Calculated properties

According to ωB97M-V/SMD//B3LYP-D4 with no outer waters, [Mg(C₂H₇O₇P₂)(H₂O)₄]+ in water (octahedral, singlet, ligand bound by 2 phosphoryl O, protonated at alcohol O and phosphoryl O ×3; ligand, in any protonation state: 1-hydroxyethane-1,1-diphosphonate) has a min. WBO(Mg–O_phosphoryl) of 0.10, a max WBI(Mg–O_phosphoryl) to the ligand of 0.11 and a Mg–O(H2O) WBI of 0.09.